First-principles data

Calculations on Rb2TcBrCl5 (I4mm) with HSE06 yield a theoretical band-gap energy of 3.15 eV. Calculations on tetragonal Zn2Rh4VHf (P4/mmm, no. 123) with r²SCAN yield a lightness in the CIE L*a*b* color space of 76, an a* value of 2, a CIELAB b* (+ yellow, − blue) of -6 and a chroma C* of 7.